Calculated properties

Nb/Au(111) (single adatom) / PBEsol (remark: the same calculation in r2SCAN+rVV10 missed its lab check on metal adatoms; the adatom is metastable, as it's lower once it enters or rearranges the surface) / adsorption energy referenced to the isolated gas-phase atom (negative if bound): -4.228 eV
ordered Mg0.25Zn0.75Se [P-43m], interstitial silicon, ordered compound, μ_i set to the pure elements / HSE06 (remark: a lower state may be missing; the guest may have taken a host atom's site; not checked against measurements) / defect formation energy ΔH_D,q (q = +4, E_F = E_V): -0.72 eV